{"compound": "clean (100)-oriented TiN surface", "system": "reaction Mo(PhEt)2 → C16H19Mo* + H* (by C-H scission, on the surface's metal atoms; Mo(PhEt)2 = bis(ethylbenzene)molybdenum) at a full inhibitor layer of bis(dimethylamino)dimethylsilane (bound by SiMe2(NMe2)2 → SiC4H12N* + C2H6N*; 1.1 per nm²), cell footprint 1.78 nm², gas pressure set to 10 Pa", "method": "transition-state theory on rev-vdW-DF2//r2SCAN+rVV10", "remark": "not checked against measurements; a structure isn't fully relaxed; assumes that the H is carried off; with estimated vibrations", "log10 of the site-normalised net rate (s⁻¹) at 150 °C, parallel reactions not considered": -16.1, "log10 of the site-normalised net rate (s⁻¹) at 250 °C, parallel reactions not considered": -13.4, "log10 of the site-normalised net rate (s⁻¹) at 350 °C, parallel reactions not considered": -11.5}
{"compound": "gaseous WFCl2⁻", "system": "quintet, anion of: dichlorofluorotungsten", "method": "ωB97X-D3(BJ)", "remark": "a ground state's spin is unsure", "zero-point vibrational energy (ZPVE) [eV]": 0.092}
{"compound": "gaseous diisopropylzinc (Zn(iPr)2)", "system": "C atom (bonded to 3 H and C; one of 4 alike), isolated molecular species", "method": "r2SCAN+rVV10", "minimum C–H bond length [angstrom]": 1.09, "longest C–H bond length [angstrom]": 1.10, "interatomic distance between bonded C atoms [angstrom]": 1.53}
{"compound": "hydroxylated monoclinic HfO2(-111), with 2.3 terminal OH and 2.3 bridging OH per nm²", "system": "C atom (in C5HF6O2; bonded to 3 F and C; one of 2 alike) of reacted hexafluoroacetylacetone (enol) (split into C5HF6O2 (on Hf) and H (on O)), coverage 0.76 per nm²", "method": "r2SCAN+rVV10", "remark": "other products may be lower", "minimum C–F bond length [angstrom]": 1.34, "longest C–F bond length [angstrom]": 1.35, "interatomic distance between bonded C atoms [angstrom]": 1.55, "height above the topmost non-hydrogen atom of the adsorbate-free surface [angstrom]": 2.4}
{"compound": "an adatom of O on free-standing monolayer MoS2 (2H) under 2% biaxial compression", "method": "r2SCAN+rVV10", "remark": "not checked against measurements", "binding energy of the free neutral atom to the sheet (positive if bound) [eV]": 3.37}
{"compound": "reaction Rh(EtCp)(cod)* → Rh(cyclo[C(CHCH3)CHCHCHCH])(cod)* + H* on Rh(111)", "system": "cod: 1,5-cyclooctadiene", "method": "RPBE//rev-vdW-DF2", "transition-state energy referenced to the vapor-phase reactant [eV]": 1.07}
{"compound": "rutile TiO2 codoped with 1 Al_Ti and 1 F_O per 8 f.u.", "system": "coherent (110) epitaxy on MoO2, most stable of the configurations tested, P1, ideal rutile setting with a ≤ b", "method": "DFT (PBEsol)", "remark": "not checked against measurements; undoped rutile TiO2 comes out much too soft; includes local shifts around the defects", "site-averaged Ti polar displacement δ_a [angstrom]": 0.025, "average polar shift of Ti in the b direction [angstrom]": 0.029, "c component of the average Ti polar displacement [angstrom]": 0.040}
{"compound": "the gas-phase dissociation Ga(EtCp)Me2 → GaMe2 + EtCp", "method": "B2GP-PLYP-D3(BJ)//ωB97X-D3(BJ)", "remark": "not checked against measurements", "bond dissociation energy D_0 [eV]": 3.04}
{"compound": "amorphous In-Ga-Zn oxide (In:Ga:Zn = 1:3:2)", "system": "O atom (bonded to 1 In, 1 Ga and 2 Zn at 2.01 to 2.21 Å), defect-free, quenched sample 4", "method": "DFT (r2SCAN)", "remark": "such values missed their lab check; a learned potential made the glass", "¹⁷O NMR quadrupolar coupling parameter C_Q [MHz]": -2.42, "η (EFG)": 0.70}
{"compound": "bis(hexafluoroacetylacetonato)copper adsorbed on bare Cu(111)", "system": "coverage 0.67 per nm², intact", "method": "rev-vdW-DF2", "remark": "the same calculation in r2SCAN+rVV10 missed its lab check; partly dissociated, with a bond stretched by over 18%", "electronic adsorption energy ΔE_ads, exothermic negative [eV]": -1.71}
{"compound": "α-cristobalite SiO2(101) with 4.9 single silanols per nm²", "system": "etch step (*O)3Si(SH) + HF(g) + H2O(g) → (*O)2SiF(SH) + *OH + H2O(g) (HF breaking the Si-O back bond, with H2O as the proton's relay), 1.63 nm² cell", "method": "r2SCAN+rVV10", "remark": "not checked against measurements", "ΔE_ads of the co-adsorbed reactant pair (negative if favorable) [eV]": -1.41, "overall reaction energy (isolated reactants to isolated products) [eV]": 0.41, "overall reaction energy at the best site identified (reactants and products both separated) [eV]": -0.49, "ΔE (separated reactants → adsorbed products) [eV]": -0.14}
{"compound": "otherwise hydrogen-covered silicon (111) face", "system": "band of the antisymmetric Ge-H stretch of GeH3 bonded to Si (2 modes per cell) at the reacting site after the step GeH4(g) → GeH3* + H* (at two neighbouring top atoms (bare Si and bare Si)), 1.2 nm² surface cell", "method": "rev-vdW-DF2", "remark": "not checked against measurements; the product may have lower forms", "I_IR per cell (E ⊥ surface) [km/mol]": 3.0}
{"compound": "Ir(111), with a quarter layer of O in fcc hollows (2×2)", "system": "Zr atom (bonded to 3 N and 5 C, and to O of the surface) of intact adsorbed ZrCp(NMe2)3, coverage 0.98 per nm²", "method": "PBEsol ΔSCF on r2SCAN+rVV10 geometries", "remark": "its lab check passed, but had no case like this; its calibration, in a metal, may not carry over; less sure for a transition metal in a compound", "Zr 3d5/2 core-electron binding energy (CEBE) from E_F on a scale anchored to one measured line [eV]": 180.14}
{"compound": "TaCl5 adsorbed on Ge(100)-(2×1), with one H on each dimer atom", "system": "coverage 0.78 per nm², intact", "method": "r2SCAN+rVV10", "remark": "not checked against measurements", "electronic adsorption energy ΔE_ads, exothermic negative [eV]": -0.83}
{"compound": "an isolated pair of neutral S and Ni atoms", "system": "lowest electronic state found, classical scattering by the repulsive part of the potential, by centre-of-mass energy", "method": "scalar-relativistic MP2", "remark": "not checked against measurements; less sure, as one determinant describes the pair poorly", "cross section for momentum transfer at an energy of 300 eV [Å²]": 1.75, "cross section for momentum transfer at an energy of 1000 eV [Å²]": 0.922, "cross section for momentum transfer at an energy of 3000 eV [Å²]": 0.434}
{"compound": "gaseous TaCl5(PH3)", "system": "name: pentachloro(phosphine)tantalum", "method": "ωB97M-V//ωB97X-D3(BJ)", "remark": "not checked against measurements", "vertical ionization potential [eV]": 10.54, "vertical electron affinity (VEA) [eV]": 2.23, "electron affinity E(optimized neutral) − E(optimized anion) [eV]": 2.56, "anion VDE [eV]": 2.92}
{"compound": "SiF3I adsorbed on Si-terminated IrSi(011) (axes b < a < c)", "method": "rev-vdW-DF2", "F-Si bond length of the adsorbed species [angstrom]": 1.58, "Si-I bond length of the adsorbed species [angstrom]": 2.42}
{"compound": "gas-phase reaction MoO2Br2 + HOSiH2OSiH2OH → MoO2(OSiH2OSiH2OH)Br + HBr", "system": "second reactant: a molecular model of a pair of neighbouring silanols; surface modeled: silica", "method": "PW6B95-D3(BJ)//ωB97X-D3(BJ)", "remark": "not checked against measurements; the new group bends back onto the metal, which a surface may not allow", "enthalpy change of the reaction at 298 K [kJ/mol]": -8.8}
{"compound": "isolated slab with 8 metal-atom layers built from bulk P21/c Hf0.5Zr0.5O2 in the (-101) orientation", "system": "Hf/Zr alternating plane by plane, coverage of 3 added O (as peroxide) per 35 Å² on each face", "method": "r2SCAN+rVV10", "remark": "not checked against measurements", "surface stress along the 5.21 Å cell edge (tensile positive) [N/m]": -0.91, "diagonal component of the surface stress tensor perpendicular to the 5.21 Å lattice vector (tension taken as positive) [N/m]": 1.40, "shear surface stress along the 5.21 Å cell edge (absolute value) [N/m]": 0.00}
{"compound": "(O2)_i in amorphous In–Ga–Zn–O (In:Ga:Zn = 10:1:1)", "method": "HISS", "remark": "a learned potential made the glass; not checked against measurements, and a related check on crystals missed", "site-to-site standard deviation of the 0/-2 thermodynamic transition level (sites beside voids) [eV]": 0.22, "site-to-site standard deviation of the 0/-1 thermodynamic transition level (sites beside voids) [eV]": 0.22, "site-to-site standard deviation of the -1/-2 thermodynamic transition level (sites beside voids) [eV]": 0.33}
{"compound": "zinc blende Ge0.5Si0.5", "space_group": "F-43m", "system": "Na at an interstitial site", "method": "HSE06 + a hydrogenic model with r2SCAN's band mass", "remark": "a lower state may be missing; this method missed its lab check", "ε(0/1+) − E_v [eV]": 1.07, "E_c − ε(0/1+) [eV]": 0.02}
{"compound": "amorphous mixed oxide of indium, gallium and zinc in the atomic proportions 4:2:3", "system": "In atom (bonded to 6 O; 3.17 Å from the defect) at interstitial H (charge -1; as a hydroxyl; nearest metals In at 2.6 Å, In at 2.8 Å, Zn at 2.8 Å, In at 2.9 Å and Zn at 3.0 Å)", "method": "HSE06 on r2SCAN geometries", "remark": "such values missed their lab check, which had only other elements; a learned potential made the glass; it may ionize in a larger cell; metals trap two of the electrons, and in HSE06 such forms are almost never as stable as charge +1", "¹¹⁵In quadrupolar coupling constant C_Q [MHz]": 252}
{"compound": "wurtzite AlN doped with 16.7% Y on the cation sites", "system": "zero external stress, random alloy modelled by one Al40Y8N48 SQS, no domain walls", "method": "r2SCAN+rVV10", "remark": "this method missed its lab check", "piezo coefficient d33 [pm/V]": 9.5, "piezo coefficient d31 [pm/V]": -4.1, "piezo coefficient d15 [pm/V]": -4.2, "effective thin-film piezoelectric constant d33,f, clamped in plane, along c [pm/V]": 6.15}
{"compound": "β-Si3N4(0001) with surface densities of 6.0 nm⁻² for NH2 and 6.0 nm⁻² for NH", "system": "band of the antisymmetric deformation of CH3 bonded to C (mixed with the antisymmetric deformation of CH3 bonded to N; scissor of CH2 bonded to C and N; 7 modes per cell) at the reacting site after the step N-H* + Hf(NEtMe)4 → N-Hf(NEtMe)3* + HNEtMe, 1.5 nm² surface cell", "method": "DFT (PBEsol)", "remark": "such values missed their lab check in r2SCAN+rVV10; the product may have lower forms", "ω_harm (intensity-weighted mean) [1/cm]": 1412}